Simulation summary

1. Cd2Ni2MgTb2 (Cmmm, no. 65): DFT-r2SCAN formation energy per atom -0.36 eV atom⁻¹